Simulation summary

cubic LiSrIn3P4 [P-43m], Cd substituting for In (Cd_In), 16.7% Cd substitution by r2SCAN meta-GGA -> net spin magnetisation per cell 0.999 μ_B, maximum atom-resolved spin moment 0.081 μ_B
rhombohedral KH3F4 [R-3c], neutral F vacancy defect (Vac_F) (next to 1 H), supercell size: 32 atoms by DFT (PBE) -> net spin magnetisation per cell 1 μ_B, maximum atom-resolved spin moment 0.377 μ_B
tetragonal CuInGeS4 [I-4], neutral Cu antisite on the Ge site (Cu_Ge), supercell size: 35 atoms by DFT (PBE) (remark: doubtful) -> net spin magnetisation per cell 0.471 μ_B, maximum atom-resolved spin moment 0.087 μ_B
hexagonal ordered InGa0.5Al0.5O3 [P-6m2], Mg substituting for In (Mg_In), 25% Mg substitution by r2SCAN meta-GGA -> net spin magnetisation per cell 1 μ_B, maximum atom-resolved spin moment 0.226 μ_B
B3 beryllium selenide, neutral Be antisite on the Se site (Be_Se), supercell size: 54 atoms by r²SCAN+D3(BJ) -> net spin magnetisation per cell 2 μ_B, maximum atom-resolved spin moment 0.371 μ_B
monoclinic GeSi2N4 [Cc], neutral N vacancy defect (Vac_N) (site 1 of 4), supercell size: 28 atoms by DFT (PBE) -> net spin magnetisation per cell 1 μ_B, maximum atom-resolved spin moment 0.137 μ_B
tetragonal ordered PbHf0.5Ti0.5O3 [P4mm], Sb substituting for Pb (Sb_Pb), 1 out of 8 by r²SCAN+rVV10 (remark: doubtful: the moment doesn't fit the electron count, so bands are partly filled on this k-mesh) -> net spin magnetisation per cell 0.704 μ_B, maximum atom-resolved spin moment 0.157 μ_B
tetragonal vanadium(II) fluoride (VF2) [P4_2/mnm], neutral F self-interstitial (F_i), 24-atom simulation cell, +0.5% equibiaxial strain parallel to (001) by DFT (PBEsol) -> net spin magnetisation per cell 23 μ_B, maximum atom-resolved spin moment 2.673 μ_B
monoclinic NaMgBO3 [C2/c], Pb substituting for Na (Pb_Na), 1 out of 6 by LAK -> net spin magnetisation per cell 1 μ_B, maximum atom-resolved spin moment 0.290 μ_B
orthorhombic BaSi6N8 [Imm2], C substituting for N (C_N) (site 1 of 3), 12.5% C substitution by DFT (PBE) -> net spin magnetisation per cell 1 μ_B, maximum atom-resolved spin moment 0.215 μ_B
Al4As3Sb [Pmm2], neutral Sb interstitial, 32-atom cell by r2SCAN meta-GGA -> net spin magnetisation per cell 1 μ_B, maximum atom-resolved spin moment 0.223 μ_B
triclinic Al6PAs3Sb2 [P1], S substituting for As (S_As) (site 3 of 3), 1 out of 6 by DFT (PBE) (remark: doubtful) -> net spin magnetisation per cell 0.099 μ_B, maximum atom-resolved spin moment 0.006 μ_B
Cd3SSe2 [Cm], neutral Cd vacancy (site 4 of 6), 36-atom cell by HSE06 hybrid DFT (remark: doubtful) -> net spin magnetisation per cell 2 μ_B
monoclinic Ge4CoSi11 [Cm], near configuration by DFT (PBEsol) (remark: doubtful: the moment doesn't fit the electron count, so bands are partly filled on this k-mesh) -> net spin magnetisation per cell 1.474 μ_B, maximum atom-resolved spin moment 0.630 μ_B
LiMgAs [F-43m], neutral Mg vacancy, 48-atom cell by DFT (PBE) (remark: doubtful: the moment doesn't fit the electron count, so bands are partly filled on this k-mesh) -> net spin magnetisation per cell 0.887 μ_B, maximum atom-resolved spin moment 0.055 μ_B
α-quartz silica, neutral Cu interstitial defect (Cu_i), supercell size: 27 atoms by DFT (PBEsol) -> net spin magnetisation per cell 1 μ_B, maximum atom-resolved spin moment 0.238 μ_B
trigonal Ga2AlP3 [P3m1], neutral P vacancy defect (Vac_P) (site 4 of 6), supercell size: 36 atoms by rSCAN (remark: doubtful) -> net spin magnetisation per cell 0.490 μ_B, maximum atom-resolved spin moment 0.053 μ_B
trigonal ordered Ga0.5Al0.5P [P3m1], neutral P vacancy defect (Vac_P) (site 6 of 6), supercell size: 36 atoms by PW91 (remark: doubtful) -> net spin magnetisation per cell 0.250 μ_B, maximum atom-resolved spin moment 0.024 μ_B
InAlO3 [Cm], neutral In vacancy (4-fold site), 30-atom cell by DFT (PBEsol) -> net spin magnetisation per cell 2.998 μ_B, maximum atom-resolved spin moment 0.637 μ_B
trigonal ordered AlAs0.5Sb0.5 [P3m1], neutral As antisite on the Al site (As_Al) (site 6 of 6), supercell size: 48 atoms by HSE06 hybrid DFT -> net spin magnetisation per cell 0.000 μ_B, maximum atom-resolved spin moment 0.000 μ_B
hexagonal ordered Si0.25Ge0.75 [P-6m2], neutral Ge vacancy defect (Vac_Ge) (site 1 of 3), supercell size: 32 atoms by DFT (PBEsol) (remark: doubtful) -> net spin magnetisation per cell 0.330 μ_B, maximum atom-resolved spin moment 0.024 μ_B
B2 rubidium iodide, Ba substituting for Rb (Ba_Rb), 1 out of 16 by DFT (PBEsol) (remark: doubtful) -> net spin magnetisation per cell 0.249 μ_B, maximum atom-resolved spin moment 0.078 μ_B
orthorhombic AgTaS3 [Pnma], Ca substituting for Ag (Ca_Ag), 12.5% Ca substitution by DFT (PBEsol) (remark: doubtful) -> net spin magnetisation per cell 0.284 μ_B, maximum atom-resolved spin moment 0.059 μ_B
beta-zirconium nitride chloride, Se substituting for Cl (Se_Cl), 1 out of 8 by DFT-LDA -> net spin magnetisation per cell 0.969 μ_B, maximum atom-resolved spin moment 0.502 μ_B